Calculations on a (010)-oriented PdPtGeSi surface (P21/m) (7.2-Å-thick slab) with RPBE yield a density of states within about 0.2 eV of the Fermi level of 0.431 states/eV per atom. With PET-OMat-S (machine-learned potential), we obtain for Bi at the Si position (Bi_Si) (site 1 of 2) in Pd6GeSi2 (P3) (1 out of 6) a substitution energy of 1.75 eV. With PBEsol, we obtain for the (001) surface of TaNb2CN2 (Immm) (9.4 Å film) a work function of 3.48 eV. Calculations on an isolated sheet of SnSSe (P2/m) (1-layer-thick film) with PBE+D3(BJ) yield a mean distance to the nearest neighbour of 2.635 Å, a height between the outermost atoms of 3.266 Å, a lattice constant a of 3.747 Å and a lattice constant b of 6.473 Å. Calculations on the (110) surface of VWSi4 (C2/m) (8.8 Å film) with PET-OMAD-S (machine-learned potential) yield a surface energy of 2.43 J/m². Calculations on PrSrBaSbO6 (F-43m) with revTPSS yield a calculated band gap of 0.00 eV. Calculations on a neutral C interstitial in TiSi4C5 (R3m) (40-atom cell) with PBEsol yield a largest shift of a host atom of 0.371 Å. With PBEsol, we obtain for a (111)-oriented antifluorite Li2Se surface (10.3-Å-thick slab) an electron affinity of 1.41 eV. Calculations on a (10-11)-oriented slab of Al2Li3 (around 11 Å thick, {411} surface in the parent cubic setting, substitutional Zn on the outermost Li sites) with PBE+D3 yield a work function of 3.79 eV. With PBE, we obtain for Sr at the Y position (Sr_Y) in Y2EuSe4 (I-42d) (1 out of 8) a lattice constant a of 8.892 Å, a lattice constant c of 8.845 Å, a mean distance from the doped site to its 8 nearest neighbours of 3.155 Å and a change in volume per atom of 1.613 %. Calculations on a neutral vacant Te site (Va_Te) (site 2 of 4) in hexagonal GeSb4Te7 (P-3m1) (vs. pure elements, 36 atoms/cell) with rev-vdW-DF2 yield a defect formation energy of 1.63 eV. Calculations on As at the Si position (As_Si) in NiSi2 (Fm-3m) (1 out of 16) with PBEsol yield a density of states within about 0.4 eV of the Fermi level of 0.285 states/eV per atom. Calculations on a (10-11)-oriented trigonal Te surface (15.8-Å-thick slab) with PBEsol (remark: doubtful: the cells may differ in a second way, such as a distortion that only some of them made, so their differences needn't come from the stated change) yield a work function of 4.61 eV. Experimentally, Te (A8, P3121) has a work function of 4.76 eV (photoelectric). Calculations on an isolated sheet of Bi2Te3 (R-3m) (1-layer-thick film) with HSE06 yield an electron affinity of 4.22 eV. Measurements on Bi2Te3 (R-3m) find an electron affinity of 5.2 eV. Calculations on a (110)-oriented PbFeRu2 surface (Fm-3m) (11.0-Å-thick slab) with PBE yield a work function of 4.39 eV. With HSEsol, we obtain for the (010) surface of Li4GeSiS6 (Cm) (5.9 Å film) an ionization potential of 6.53 eV. Calculations on Cl substituting for S (next to 1 Mo and 2 Ta) in Ta2WMoS8 (Pmm2) (6.25% Cl) with r2SCAN+D3(BJ) yield a lattice constant a of 3.247 Å, a lattice constant b of 12.24 Å, a lattice constant c of 5.637 Å, a mean distance from the doped site to its 3 nearest neighbours of 2.509 Å and a change in volume per atom of -0.188 %. Calculations on a neutral O interstitial (O_i) in α-FeBiO3 (vs. pure elements, 30 atoms/cell) with PBE yield a defect formation energy of 1.35 eV. Calculations on Pb at the Bi position (Pb_Bi) (site 1 of 2) in a sheet of InBi2SbTe6 (1 out of 4) with r2SCAN (remark: doubtful) yield a work function of 5.23 eV. With LDA, we obtain for GeSb2Se2Te2 (R3m) (remark: without LO-TO splitting) a top optical phonon of 191 cm⁻¹. With PET-OMAD-S+D3(BJ) (machine-learned potential), we obtain for the (11-20) surface of AlB2P3 (P3m1) (5.1 Å film) a surface energy of 1.55 J/m². With LDA, we obtain for an isolated sheet of Bi2MnSe2Te2 (R-3m) (1-layer-thick film) a net moment of 0.71 μB per atom. Calculations on Ge substituting for P (4-fold site) in WP2 (Cmc21) (1 in 24) with PW91 (remark: doubtful: it includes the strain energy of another functional's geometry) yield a substitution energy of 0.97 eV. With r2SCAN, we obtain for NbTiB4 (P-3m1) a density of states within about 0.4 eV of the Fermi level of 0.248 states/eV per atom.